We ran r2SCAN+U+rVV10 on Tl<sub>3</sub>Mn<sub>2</sub>GeCl<sub>9</sub> in P-3m1, no. 164 and found that its energy above hull (E<sub>hull</sub>) is 40 meV per atom, its volumetric mass density is 4.79 g cm⁻³ and its E<sub>form</sub> (SOC) is -1.251 eV/atom.